Computed values

## InCl3, Y substituting for In in a sheet, 1 in 8
HSE results
calculated widest DOS gap near the Fermi level E_F: 5.425 eV
calculated HOMO-LUMO gap: 5.425 eV

## tetragonal Cl5Cs4Tl (space group I4)
HSE results
calculated widest DOS gap near the Fermi level E_F: 5.276 eV
calculated HOMO-LUMO gap: 5.276 eV